First-principles data

r2SCAN+rVV10 predicts that Ag(111) slab, initially bare, with N surface coverage of 4.6 atoms per square nanometre (surface area of 0.86 nm² per cell) (remark: a rebuilt layer, which a real surface needn't reach; from a provisional projection) has a mean ICOHP for N-Ag pairs where the added N binds to 4 Ag of -2.59 eV and a mean nitrogen–silver bond order (ICOBI) for added nitrogen bound to 4 Ag of 0.39.